Simulation summary

| formula | symmetry | method | remark | r2SCAN+rVV10 anisotropy ratio (max/min) of the lattice thermal conductivity at 300 K | minimum over directions of the lattice thermal conductivity (LTC) at 300 K using r²SCAN with a dispersion correction [W/mK] | mean κ_lat at T = 300 K obtained by solving the phonon Boltzmann equation with r2SCAN force constants [W/mK] |
|---|---|---|---|---|---|---|
| Ga₅As₃Te₃ | Pmm2 | Boltzmann equation in r2SCAN+rVV10 | without scattering by electrons | 2.33 | 4.52 | 6.71 |